Computed values

compound	symmetry	system	method	remark	result
Hf2Pd3Hg	P4mm	(001) surface	r2SCAN	-	surface energy γ 1.6 J/m^2
Zr2Fe3Ni4	C2/m	-	r2SCAN+rVV10	the magnetic order is undecided	maximum local magnetic moment 2.54 Bohr magnetons; net magnetization 0.76 T; absolute DOS spin polarization at E<sub>F</sub> 34 %; ferromagnetic stabilization energy relative to the lowest competing magnetic order 3 meV per magnetic atom
anti-PbCl2-type cesium selenide	-	wavelength: 230, thickness: 2000, diameter: 80, bias: 5, gap: HSE06, bands: semilocal	AMSET (on r2SCAN's bands)	-	electron mobility in the photodiode 24.0 cm² V⁻¹ s⁻¹; photodiode hole mobility μ<sub>h</sub> 1.3 cm² V⁻¹ s⁻¹
Rb₂HgSnTe₄	I4̄2m, no. 121	-	phonons at Γ and the response to a field (r2SCAN)	-	ε<sub>s</sub> (AMSET input) 11.3; effective phonon energy for polar optical scattering 14 meV
KGaPH	P3m1	-	HSE06	-	calculated energy gap 2.7 eV
DyAl<sub>2</sub>Si<sub>2</sub>	P-3m1	-	r2SCAN	-	B<sub>0</sub> 85 GPa
La<sub>4</sub>Ni<sub>2</sub>InB<sub>6</sub>	R-3m	-	r2SCAN	-	shear modulus G 71 GPa; Young's modulus of elasticity 168 GPa
Sr<sub>6</sub>CaSn(BO<sub>3</sub>)<sub>6</sub>	R-3	-	r2SCANh	-	calculated energy gap 5.8 eV
defect chalcopyrite HgGa2S4	I-4	-	AMSET without the carriers' screening of phonons (r2SCAN's bands fitted to HSE06's, with spin-orbit coupling)	-	fraction of electron scattering due to polar phonons in the pure crystal at 600 K 96 %; ratio of the maximum n-type power factor along the best axis to the worst-axis power factor at the same carrier concentration (AMSET, 600 K) 1.4; (S²σ)_max along the best-performing axis (n-type, T = 600 K, AMSET) 3.2 μW/(cm K²); σ (AMSET, n<sub>e</sub> = 10¹⁹ cm⁻³, T = 600 K) 61 S/cm; electron drift mobility μ computed using AMSET at a carrier density of 10¹⁹ cm⁻³ and 600 K 38 cm² V⁻¹ s⁻¹
chalcopyrite magnesium silicon arsenide	I-42d	-	Boltzmann equation in r2SCAN+rVV10	-	fraction of the phonon thermal conductivity carried by interband tunneling at 300 K (r2SCAN BTE) 0.65 %; κ<sub>L</sub>,max/κ<sub>L</sub>,min at 300 K (r2SCAN, BTE) 1.00; worst-direction phonon thermal conductivity k<sub>ph</sub> at 300 K (Boltzmann transport, r2SCAN) 19.75 W m⁻¹ K⁻¹; average relative linewidth ⟨Γ/ω⟩ at 300 K from the r2SCAN phonon Boltzmann equation 0.55 %; isotropic average of the lattice thermal conductivity tensor at 300 K (Boltzmann transport, r2SCAN meta-GGA) 19.76 W m⁻¹ K⁻¹
Mn<sub>4</sub>FeGe	Cmmm	-	r2SCAN	-	E<sub>form</sub> -0.1 eV atom⁻¹
xenotime-type dysprosium arsenate	-	-	HSE06	4f levels left out	calculated energy gap 6.1 eV
BiInTe	Pnma	temperature: 300, bands: hse06, carriers: holes, doping: 19	r2SCAN's bands fitted to HSE06's (with spin-orbit coupling)	-	energy gap E<sub>g</sub> of the band structure used, at the HSE06+SOC level 0.37 eV
actinium nitride (AcN)	Fm-3m	-	HSE06	-	E<sub>form</sub> -1.1 eV atom⁻¹
PdPt<sub>4</sub>Sb<sub>2</sub>	P4/mmm	-	r2SCAN+rVV10	-	E<sub>form</sub> -0.3 eV atom⁻¹
NaNi<sub>2</sub>O<sub>3</sub>	P-3m1	-	r2SCAN	-	shear modulus G 47 GPa; Young's modulus of elasticity 127 GPa
rutile germanium dioxide	-	-	ensemble Monte Carlo (on r2SCAN's valleys corrected by HSE06)	-	average electron velocity over the first 50 nm at 300 kV/cm 2.30 10⁷ cm/s; drift velocity of electrons in an electric field of 300 kV/cm 2.38 10⁷ cm/s
AgCdAlTe<sub>3</sub>	I-42d	-	DD-r2SCANH with spin-orbit coupling	-	calculated energy gap 1.8 eV
Li<sub>3</sub>YMg<sub>4</sub>	P4/mmm	-	r2SCAN	-	average volume per atom 22 Å³/atom
HoRu₂Si₂	I4/mmm, no. 139	-	r2SCAN	-	E<sub>form</sub> -1.0 eV atom⁻¹
BeGeP2	I-42d	-	HSE06	-	calculated min. direct gap 1.90 eV; density ρ 3.43 g/cm3; formation energy with respect to competing phases -39 meV per atom
MgCu<sub>2</sub> (10-12) surface	P6<sub>3</sub>/mmc	-	r2SCAN	-	surface energy γ 1.4 J/m^2
Y<sub>2</sub>Hf<sub>3</sub>N<sub>4</sub> (10-13) surface	P-3m1	-	r2SCAN	-	surface energy γ 1.4 J/m^2
MgHgSe<sub>2</sub>	P-4m2	temperature: 300	Boltzmann equation in PET-MAD, on a structure that the potential relaxed and DFT didn't	-	MLIP-BTE ⟨κ<sub>lat</sub>⟩ at 300 K 1.43 W m⁻¹ K⁻¹; κ<sub>L</sub> along the highest-κ<sub>L</sub> direction (BTE, MLIP, 300 K) 1.67 W m⁻¹ K⁻¹; lattice contribution to the thermal conductivity at 300 K, minimized over direction (Boltzmann equation, ML interatomic potential) 0.95 W m⁻¹ K⁻¹; lattice thermal conductivity anisotropy ratio κ<sub>max</sub>/κ<sub>min</sub> at 300 K (BTE, machine-learned potential) 1.75; isotopically pure mean κ<sub>L</sub> at 300 K (MLIP, BTE) 1.45 W m⁻¹ K⁻¹; MLIP-predicted mean relative line width of the phonon modes at 300 K from the Peierls-Boltzmann equation 5.90 %
Ti2Si2O7	C2/m	-	PBEsol	-	B<sub>0</sub> 174 GPa
CaCu<sub>3</sub>Fe<sub>2</sub>Sb<sub>2</sub>O<sub>12</sub>	Pn-3	-	r2SCAN+U	-	B<sub>0</sub> 203 GPa
CaCuBi	P63/mmc	-	r2SCAN	-	shear modulus G 32 GPa; Young's modulus of elasticity 79 GPa
SnSeS	P3m1	-	HSE06+D3	-	calculated min. direct gap 2.29 eV; density ρ 5.48 g/cm3; formation energy with respect to competing phases 14 meV per atom
Ca<sub>2</sub>HoZn<sub>3</sub>	P4/mmm	-	r2SCAN	-	density ρ 5.21 g/cm3; formation energy with respect to competing phases 22 meV per atom; N(E<sub>F</sub>) 0.59 per eV per atom
Gd2Ni2O5	Ima2	-	r2SCAN+U	-	net magnetization 0.0 Bohr magnetons per atom
Hf<sub>3</sub>Si<sub>2</sub>	P4/mbm	-	r2SCAN, for the best-conducting or the mean polarisation	above a zero of ε1 at 1.18 eV that is too damped to count	energy of the first plasmon for the polarisation of highest conductivity or averaged over polarisations 18.75 eV
Cs<sub>2</sub>Te<sub>3</sub> (001) surface	Cmc2<sub>1</sub>	-	r2SCAN	-	surface energy γ 0.1 J/m^2